Simulation summary

At the the study of doping limits (r2SCAN+rVV10, against HSE06's band edges) level, monoclinic potassium sodium tin sulfide K3NaSn2S6 (space group C2/m, No. 12) shows a p-type Fermi level limit above E_v of 0.91 eV, an n-type doping limit below the conduction band minimum of 0.36 eV and a max(n-type doping limit below CBM, p-type doping limit above VBM) of 0.91 eV.
At the the study of doping limits (r2SCAN+rVV10, against HSE06's band edges) level, monoclinic zinc indium aluminum selenide Zn2InAl3Se8 (space group C2, No. 5) shows a p-type Fermi level limit above E_v of 0.97 eV, an n-type doping limit below the conduction band minimum of 0.96 eV and a doping limit (lesser of n-type and p-type) of 0.96 eV.
At the the study of doping limits (r2SCAN, against HSE06's band edges) level, tetragonal Hg2Zn3GeP2Se4 (space group P-4m2, No. 115) shows a p-type Fermi level limit above E_v of 0.32 eV and an n-type doping limit below the conduction band minimum of -0.52 eV.
According to the study of doping limits (r2SCAN+rVV10, against HSE06's band edges), HgCdP4 (space group Pc) has a p-type Fermi level limit above E_v of -0.21 eV.
According to the study of doping limits (r2SCAN, against HSE06's band edges), Be2GeSiP4 (space group I-42m) has a p-type Fermi level limit above E_v of -0.04 eV and an n-type doping limit below the conduction band minimum of -0.66 eV.
According to the study of doping limits (r2SCAN, against HSE06's band edges), tetragonal tantalum borate (space group I41/amd, No. 141) has a p-type Fermi level limit above E_v of 0.93 eV and an n-type doping limit below the conduction band minimum of -0.03 eV.
According to the study of doping limits (r2SCAN+rVV10, against HSE06's band edges), Mg2RuBr6 (space group R-3) has a p-type Fermi level limit above E_v of -0.80 eV and an n-type doping limit below the conduction band minimum of 2.38 eV.
At the the study of doping limits (r2SCAN+rVV10, against HSE06's band edges) level, cubic ordered MgSe0.75S0.25 (space group Pm-3m, No. 221) shows a p-type Fermi level limit above E_v of 0.27 eV, an n-type doping limit below the conduction band minimum of -0.26 eV and a max(n-type doping limit below CBM, p-type doping limit above VBM) of 0.27 eV.
At the the study of doping limits (r2SCAN+rVV10, against HSE06's band edges) level, tetragonal barium tritelluride (space group P-421m, No. 113) shows a p-type Fermi level limit above E_v of -0.09 eV.
At the the study of doping limits (r2SCAN+rVV10, against HSE06's band edges) level, hexagonal ordered GaSb0.25P0.75 (space group P63mc, No. 186) shows a p-type Fermi level limit above E_v of -0.95 eV and an n-type doping limit below the conduction band minimum of -0.37 eV.
According to the study of doping limits (r2SCAN, against HSE06's band edges), orthorhombic ordered AlAs0.5P0.5 (space group Pmc21, No. 26) has a p-type Fermi level limit above E_v of -0.48 eV, an n-type doping limit below the conduction band minimum of -0.43 eV and a max(n-type doping limit below CBM, p-type doping limit above VBM) of -0.43 eV.
According to the study of doping limits (r2SCAN+rVV10, against HSE06's band edges), NbRuSb half-Heusler has a p-type Fermi level limit above E_v of -0.10 eV and an n-type doping limit below the conduction band minimum of -0.43 eV.